r²SCAN run on CaTa2O6 (C2/m) finished: lattice parameter a = 9.977 Å, cell length b = 3.817 Å, lattice constant c = 7.241 Å, mass per unit volume = 6.679 g cm⁻³, average nearest-neighbor distance = 1.923 Å, lattice angle β of the conventional cell = 116.1 °
r²SCAN run on BeCd3Te4 (P-43m) finished: lattice parameter a = 6.328 Å, mass per unit volume = 5.613 g cm⁻³, average nearest-neighbor distance = 2.622 Å, mean separation ⟨d⟩ between cadmium and its 4 closest neighbors = 2.831 Å